Simulation summary

CdGa4P4S (space group R3m) was studied in r2SCAN+rVV10, where its density equals 4.35 g/cm³, its energy above the convex hull of competing phases equals 20 meV atom⁻¹ and its cohesive energy equals 3.62 eV/atom.

Within DD-r2SCANH with spin-orbit coupling, TiPb3O5 (space group #4) is found to have a calculated Eg of 4.03 eV.

Within DFT (r2SCAN), Ga2V5C3(01-12) (space group #166) is found to have a surface energy per unit area of 2.05 J/m^2.

GdK3Br6(021) (space group #5) was studied in r2SCAN+rVV10, where its surface energy per unit area equals 0.20 J/m^2.